Calculated properties

[r2SCAN+rVV10] α-cristobalite SiO2(101) with 4.9 single silanols per nm², band of the bend of CH bonded to two C and Hf (the 2nd highest in wavenumber of 6 such; 2 modes per cell) at the reacting site after the step O-H* + HfCp2Me2 → O-Hf(C5H5)2Me* + CH4, 1.6 nm² cell (remark: such values missed their lab check in r2SCAN+rVV10; the product may have lower forms): harmonic band position averaged over modes with intensities as weights = 1279 1/cm, harmonic frequency of the deuterated isotopologue (D replacing H) = 1003 1/cm
[PBEsol] bare Cu(111), band of the bend of CH bonded to two C and Cu (mixed with the bend of CH bonded to two C; the 2nd highest in wavenumber of 8 such; one mode per cell) at the reacting site after the step RuCp2 → Ru(C5H5)* + C5H5*, 0.9 nm² cell (remark: such values missed their lab check in r2SCAN+rVV10; the product may have lower forms): harmonic frequency = 1201 1/cm